{"compound": "Ru growth on Ru(10-15) by thermal ALD with alternating pulses of Ru(acac)3 and CH₃OH", "system": "doses: 10 Pa for 2 s then 100 Pa for 10 s, with 5 s purges, acac: acetylacetonate", "method": "a mean-field microkinetic model on optB88-vdW//rev-vdW-DF2 (worse than guessing on published processes)", "remark": "this model missed its lab check; every site acts as a step edge in the model; the precursor already loosens a ligand as it lands; the model has no sink for the precursor's carbon, so any that stays limits growth; no growth of Ru, with solid C favoured; that may be false, as this functional puts deposition too far uphill", "net per-cycle Ru growth at 100 °C [atoms/nm²]": 0.00, "net per-cycle Ru growth at 200 °C [atoms/nm²]": 0.00, "net per-cycle Ru growth at 300 °C [atoms/nm²]": 0.00, "net per-cycle Ru growth at 400 °C [atoms/nm²]": 0.00}